DFT results

V4N3 (I4/mmm) by r²SCAN -> electrons per atom (filled shells, V 3d) 3.6, band centre from the Fermi level (filled shells, V 3d) -2.79 eV, electrons per atom (filled shells, N 2p) 4.2, band centre from the Fermi level (filled shells, N 2p) -5.98 eV